First-principles data

DFT (r2SCAN) run on amorphous indium gallium zinc oxide with an atomic ratio of In:Ga:Zn = 5:1:3, Zn atom (bonded to 4 O; 2.80 Å from the defect) at an O vacancy holding one H (charge +1; as H on metal; the missing O was bonded to 2 In and 2 Zn; nearest metals In at 1.9 Å, Zn at 2.0 Å, Zn at 2.4 Å, In at 2.6 Å and Ga at 3.5 Å) (remark: not checked against measurements; a learned potential made the glass; without the cell's charged background, about 0.2 eV higher per unit of positive charge; with the core hole its sign may differ) finished: initial-state Zn 1s binding-energy shift (relative to its element's mean in the defect-free film) = 0.25 eV, initial-state Zn 1s binding-energy shift (relative to the same atom without the defect) = 0.06 eV
DFT (r2SCAN) run on amorphous Ga-Zn-O with Ga:Zn = 5:1, Zn atom (bonded to 4 O; 3.65 Å from the defect) at interstitial H (charge +1; as a hydroxyl; nearest metals Ga at 2.4 Å, Ga at 2.5 Å, Ga at 2.9 Å, Ga at 3.0 Å and Ga at 3.0 Å) (remark: not checked against measurements; a learned potential made the glass; without the cell's charged background, about 0.2 eV higher per unit of positive charge; with the core hole its sign may differ) finished: initial-state Zn 1s binding-energy shift (relative to its element's mean in the defect-free film) = 0.22 eV, initial-state Zn 1s binding-energy shift (relative to the same atom without the defect) = 0.14 eV